DFT (LDA) run on CdMnTe2 (P312, No. 149) (remark: not the ground state; doubtful: it includes the strain energy of another functional's geometry) finished: formation energy from the elements = 0.12 eV per atom